Computed values

r2SCAN+rVV10 run on cubic LaTe(100) on top of cubic LiF(100) finished: shortest nearest-neighbor distance across the interface = 3.15 Å, interface dipole barrier = 0.590 eV